{"formula": "monoclinic C12H12CdO6", "sg": "C2/c, no. 15", "xc": "r2SCAN+rVV10", "distance to the next valence band [eV]": 0.00}